First-principles data

| compound | case | functional | nearest surface Ru distance from adsorbate H [Å] |
|---|---|---|---|
| atomic H adsorbed on Ru(0001) precovered with 1.3 dmpd per nm² | 1.59 nm² cell, dmpd: 2,4-dimethylpentadienyl | rev-vdW-DF2 | 1.89 |